Computed values

r2SCAN gives Re$_{\mathrm{Mg}}$ in ordered Mg$_{0.25}$Zn$_{0.75}$Se (P-43m) (an ordered alloy) a Re–Se nearest-neighbour bond length for charge +3 of 2.37 angstrom, a Re dopant offset from the lattice site at q = +3 of 0.03 angstrom, a Re–Se nearest-neighbour bond length for charge +2 of 2.39 angstrom, a Re dopant offset from the lattice site at q = +2 of 0.01 angstrom, a Re–Se nearest-neighbour bond length for charge +1 of 2.42 angstrom and a Re dopant offset from the lattice site at q = +1 of 0.01 angstrom.